Simulation summary

Compound	System	Theory	Remark	¹⁷O quadrupole coupling constant (C_Q) [MHz]	Quadrupolar asymmetry
a-InGaZnO4 cooled at a rate of 270 × 10¹² K/s	O atom (bonded to 2 In, 1 Ga and 1 Zn; 2.87 Å from the defect) at an O vacancy holding one H (charge +1; as H on metal; the missing O was bonded to 2 In and 2 Zn; nearest metals In at 1.9 Å, In at 2.4 Å, Zn at 2.8 Å, Zn at 2.8 Å and Zn at 3.0 Å)	DFT (r2SCAN)	such values missed their lab check; a learned potential made the glass	-3.31	0.75